* cubic Cu3NbS4 (110)/tetragonal MgF2 (100): r2SCAN+rVV10 with HSE06 band edges E_v(Cu3NbS4) - E_v(MgF2) 5.66 eV, E_c(Cu3NbS4) - E_c(MgF2) -1.39 eV